{"compound": "Al2GeSiY", "space_group": "P3m1", "system": "1/1 SL", "method": "PET-OMat-S (machine-learned potential)", "bulk modulus [GPa]": 71}
{"compound": "CuIrMoNi", "space_group": "Pmmm", "method": "PET-OMat-S (machine-learned potential)", "bulk modulus [GPa]": 240}
{"compound": "Ca2SrMgSi2", "space_group": "P21/c", "system": "2 + 2 superlattice", "method": "PET-OMat-S+D3(BJ) (machine-learned potential)", "bulk modulus [GPa]": 36}
{"compound": "CuAu-ordered GaP0.5As0.5", "space_group": "P-4m2", "method": "PBEsol+D3(BJ)", "bulk modulus [GPa]": 78}
{"compound": "ordered Mo0.5W0.5SSe", "space_group": "P-6m2", "system": "1/1 SL", "method": "PET-OMAD-S+D3(BJ) (machine-learned potential)", "bulk modulus [GPa]": 79}
{"compound": "Ba2O6SnTa", "space_group": "R-3m", "system": "2/2 SL", "method": "MACE-MPA-0 (machine-learned potential)", "bulk modulus [GPa]": 82}
{"compound": "ordered Cd0.5Hg0.5S0.75Se0.25", "space_group": "Amm2", "system": "1/1 SL", "method": "PET-OMat-S (machine-learned potential)", "bulk modulus [GPa]": 49}
{"compound": "CoMnNi6", "space_group": "Amm2", "method": "MEAM (force field)", "bulk modulus [GPa]": 186}
{"compound": "Al4TiW", "space_group": "F-43m", "method": "EAM (force field)", "bulk modulus [GPa]": 123}
{"compound": "ordered Cd0.5Hg0.5Se0.25S0.25Te0.5", "space_group": "Pmm2", "system": "1/1 SL", "method": "Stillinger-Weber (force field)", "bulk modulus [GPa]": 48}
{"compound": "ordered Hf0.5Zr0.5Cl4", "space_group": "P2", "system": "1/1 SL", "method": "MACE-MPA-0+D3(BJ) (machine-learned potential)", "bulk modulus [GPa]": 14}
{"compound": "ordered Al0.5Ga0.5P", "space_group": "P-4m2", "system": "3/3 SL", "method": "GFN1-xTB (tight binding)", "bulk modulus [GPa]": 69}